{"compound": "Ti3S5O", "space_group": "P31m, No. 157", "method": "HSE06+D3(BJ)", "remark": "doubtful: the cell and its end members may not have kept one structure", "E_mix (ref. TiS2 and TiO2, both P-3m1) [meV atom⁻¹]": 30.36}